DFT results

r2SCAN+U gives UB$_4$O$_8$ [C2/c, monoclinic] a rms displacement at 298 K (U, a) of 0.056 Å, a rms displacement at 298 K (U, b) of 0.063 Å, a rms displacement at 298 K (U, c) of 0.054 Å, a rms displacement at 298 K (B, a) of 0.060 Å, a rms displacement at 298 K (B, b) of 0.057 Å and a rms displacement at 298 K (B, c) of 0.060 Å.